Simulation summary

1. YAcO2Cl2 in Imma: HSE06 calculated lowest direct bandgap 6.30 eV
2. NaMnF5 in C2/c: r²SCAN calculated lowest direct bandgap 2.00 eV
3. CsLuO2 in P6_3/mmc: HSE06 calculated lowest direct bandgap 4.43 eV, density 7.96 g/cm³, ΔE vs. competing phases 12 meV/atom; vs experiment: CsLuO2 (phase not stated): density 7.8 g/cm³
4. CsLu2F7 in Cmmm: HSE06 calculated lowest direct bandgap 8.78 eV